DFT results

compound & space group & system & theory & remark & result \\
\hline
SnF4 & I-43m & at 6 GPa & rVV10 & - & calculated lowest direct bandgap 1.395 eV \\
Cu2 Hf3 Zn1 & P4/mmm & - & DFT-r2SCAN & - & mean density of states in a window of roughly ±0.2 eV centred on E$_{F}$ 0.632 states/eV per atom; spin polarisation in the vicinity of the Fermi level -14.22 %; maximum local spin moment 0.464 Bohr magnetons \\
Cd5 Hg1 Te6 & P31m & - & Stillinger-Weber (force field) & - & average volume per atom 34 Å3/atom \\
ordered MgSe$_{0.5}$Te$_{0.5}$ & R$\bar{3}$m & - & PET-OMAD-S (machine-learned potential) & - & lowest ω$_{opt}$(Γ) (< 0 if imaginary) 78.03 cm⁻¹; mean κ$_{lat}$ (T = 300 K) 2.721 W/m-K; lattice thermal conductivity perpendicular to the c axis at 300 K 2.620 W/m-K; κ$_{L}$ along the c axis at 300 K 2.924 W/m-K; isotropic average of the lattice thermal conductivity tensor at 300 K in the absence of isotopic disorder 2.756 W/m-K \\
ZrReS4 & Cm & - & HSE06+D3(BJ) & - & mean density of states in a window of roughly ±0.2 eV centred on E$_{F}$ 0.174 states/eV per atom; G$_{H}$ 39.24 GPa; Young's modulus (Voigt–Reuss–Hill average) 97.28 GPa; Poisson's ratio (Voigt–Reuss–Hill average) 0.240 \\
As1 Ga1 S4 & I$\bar{4}$ & - & LDA (VWN) & - & calculated lowest direct bandgap 1.962 eV \\
In2 Pd1 & Fm$\bar{3}$m & - & DFT-PBEsol & - & bulk modulus K 92 GPa \\
Ir2 La2 Ni1 & Immm & biaxially strained by +4.5% in the (001) plane & DFT-PBEsol & - & mean density of states in a window of roughly ±0.2 eV centred on E$_{F}$ 0.522 states/eV per atom; energy difference ΔE with respect to the unstrained lattice 54.24 meV/atom; average of the two in-plane principal stresses (tension taken as positive) 8.880 GPa \\
Al1 S1 & P6$_{3}$/mmc & - & HSE06+D3 & - & average volume per atom 22 Å3/atom \\
Ba1 Br4 I4 Sr3 & Pm & - & DFT-PBEsol & - & average volume per atom 33 Å3/atom \\
ScBr3 & R-3 & - & r²SCAN+D3(BJ) & - & average volume per atom 30 Å3/atom \\
Cr1 Ir1 Ru5 Ti1 & Amm2 & - & PET-OMat-S (machine-learned potential) & - & transverse acoustic velocity v$_{T}$ in polycrystalline form 3.210 km/s; Debye temperature from elastic constants 443.1 K \\
ZrTaW2Si2 & Fmm2 & - & PET-OMat-S (machine-learned potential) & without LO-TO splitting & highest-frequency Γ mode without LO–TO splitting 444 cm⁻¹ \\
Al3 Zn1 & C2/m & - & BEEF-vdW & - & lowest ω$_{opt}$(Γ) (< 0 if imaginary) 89.47 cm⁻¹ \\
Ag2 Al1 Ba1 & R$\bar{3}$m & - & DFT (LDA) & - & heat of formation -0.3 eV per atom \\
As1 B4 N2 P1 & R3m & under uniaxial strain of +1.6% in the [11$\bar{2}$0] direction & SevenNet-l3i5 (machine-learned potential) & without LO-TO splitting & highest-frequency Γ mode without LO–TO splitting 1087 cm⁻¹ \\
C4 Si2 V1 W1 & P3m1 & - & MACE-MPA-0 (machine-learned potential) & - & G$_{H}$ 45.68 GPa; Young's modulus (Voigt–Reuss–Hill average) 126.8 GPa; elastic stiffness coefficient c$_{11}$ 297.3 GPa; elastic stiffness coefficient c$_{12}$ 133.2 GPa; elastic stiffness coefficient c$_{13}$ 138.7 GPa; elastic stiffness coefficient c$_{33}$ 285.7 GPa \\
Ag1 Cu1 Hf1 Pt1 & I$\bar{4}$m2 & - & DFT (LDA) & doubtful: it includes the strain energy of another functional's geometry & heat of formation -0.4 eV per atom \\
Mg2ScAg3 & P4/mmm & - & HSE12s & - & average volume per atom 19 Å3/atom \\
Ag1 Au1 Pd1 Sr1 & I$\bar{4}$m2 & keeping the CaPdAuAg lattice & DFT-PBEsol & - & ρ(300 K) 7 μΩ-cm \\
Bi1 In1 Te2 & R$\bar{3}$m & - & DFT-HSE06 & - & calculated band gap 0.0 eV \\
Ca1 Te2 Zn1 & P$\bar{3}$1m & - & DFT-HSE06 & - & frequency of the highest optical mode at Γ in the computed cell 230.6 cm⁻¹ \\
Al1 Ni3 & Fm$\bar{3}$m & - & DFT-r2SCAN & without LO-TO splitting & highest-frequency Γ mode without LO–TO splitting 336 cm⁻¹ \\
MgHgTe2 & P3m1 & at 1 GPa & WC & - & average volume per atom 33 Å3/atom \\
ordered Sn$_{0.25}$Si$_{0.25}$Ge$_{0.5}$ & P$\bar{4}$m2 & - & DFT-HSE06 & - & calculated lowest direct bandgap 0.724 eV \\
Cl2 Cs2 F4 Te1 & I4/mmm & - & r²SCAN+D4 & - & calculated band gap 3.4 eV \\
C1 Ti1 W1 & Cm & - & DFT-PBEsol & without LO-TO splitting & highest-frequency Γ mode without LO–TO splitting 766 cm⁻¹ \\
GaAl2N3 & P-3m1 & - & DFT-r2SCAN & doubtful: two programs disagree under PBEsol & lattice thermal conductivity perpendicular to the c axis at 300 K 23.28 W/m-K \\
rock-salt BeS & - & - & rVV10 & - & average volume per atom 13 Å3/atom \\
As2 Ba1 Cd1 Sr1 & Cmc2$_{1}$ & biaxially strained by -2% in the (001) plane & PET-OMat-S (machine-learned potential) & - & lowest ω$_{opt}$(Γ) (< 0 if imaginary) 59.03 cm⁻¹ \\
As1 Na1 Sr1 & F$\bar{4}$3m & - & SCAN & - & heat of formation -1.0 eV per atom \\
Br2 S2 Zr1 & C2/m & - & HSE06+D3 & - & calculated lowest direct bandgap 2.420 eV \\